First-principles data

scalar-relativistic r2SCAN predicts that an isolated pair of neutral He and Sc atoms (lowest electronic state found, classical scattering by the repulsive part of the potential, Sc striking He at rest, by laboratory energy) (remark: not checked against measurements) has an elastic stopping cross section at 1223 eV of 235 eV Å², an elastic stopping cross section at 3670 eV of 319 eV Å², an elastic stopping cross section at 12232 eV of 388 eV Å² and an elastic stopping cross section at 36695 eV of 356 eV Å².